[DD-PBE0 on HSE06 geometries] baddeleyite-type hafnium(IV) oxide, zirconium-yttrium pair (Zr_{Hf}–Y_{Hf}), charge +1, spin 1, about C1 symmetry, nucleus: Hf with 7 O at 2.08 to 2.15 Å, 2.15 Å from the atom with the most spin (remark: the isotropic part lacks core polarization): A_iso(¹⁷⁷Hf) = -20.3 MHz, ¹⁷⁷Hf dipolar HFC A_dip (A∥ = A_iso + 2A_dip) = -0.18 MHz